Task: estimate the r2SCAN result for a Zn atom (bonded to 5 O; to 4 O without the defect; 2.99 Å from the defect) at an O vacancy holding one H (charge +1; as H on metal; the missing O was bonded to 1 In and 2 Zn; nearest metals Zn at 1.8 Å, In at 2.2 Å, Zn at 2.3 Å, In at 2.8 Å and Ga at 3.1 Å) in amorphous InGaZnO4 (cooled at 270 K/ps) (remark: not checked against measurements; a learned potential made the glass; includes a lasting rearrangement of the glass; without the cell's charged background, about 0.2 eV higher per unit of positive charge; with the core hole its sign may differ).
Answer: Zn 1s BE shift (initial state only) vs. mean Zn BE of the defect-free film -0.25 eV and initial-state contribution to the Zn 1s binding energy shift, referenced to the same atom with no defect present 0.03 eV